Simulation summary

hydroxylated monoclinic HfO2(-111), with 2.3 terminal OH and 2.3 bridging OH per nm², Hf atom (bonded to 4 N, and to 2 O of the surface) of intact adsorbed Hf(NMe2)4, coverage 0.76 per nm² by r²SCAN on r²SCAN+rVV10 geometries (remark: at best metastable, as a reacted form is lower) -> Bader charge on Hf in the ground state 2.47 e, Bader atomic charge q(Hf) in the core-hole final state, hole charge counted 2.47 e, Bader electron gain ΔN of the adsorbate in response to core ionization (overestimates the transferred charge) 0.29
amorphous SiO2 with 4.1 OH per nm², Hf atom (bonded to 4 F, and to 2 O of the surface) of intact adsorbed HfF4, coverage 0.69 per nm² by r²SCAN on r²SCAN+rVV10 geometries (remark: one small patch, and a learned potential made the glass; the surface is metastable, as it has a lower form) -> Bader charge on Hf in the ground state 2.75 e, Bader atomic charge q(Hf) in the core-hole final state, hole charge counted 3.01 e, Bader electron gain ΔN of the adsorbate in response to core ionization (overestimates the transferred charge) 0.19